With DFT (r2SCAN), we obtain for the Mo_Ru-H_i pair in Ru in P6<sub>3</sub>/mmc (96-site supercell, pair separation 3.57 Å, 2 common host neighbors, H coordinated by 6 Ru) (remark: not checked against measurements) a binding energy (positive if they attract) of 0.018 eV.
Calculations on a pair of substitutional Ru and S atoms on the Mo sublattice of Mo in Im-3m (cell with 108 lattice sites, actual separation 2.44 Å, nominal site separation 2.73 Å, 3 mutual host neighbours) with PBEsol on rescaled r2SCAN geometries (remark: the same calculation in r2SCAN missed its lab check on indium's pairs in Cu and Ag) yield a binding energy (positive if they attract) of 0.337 eV.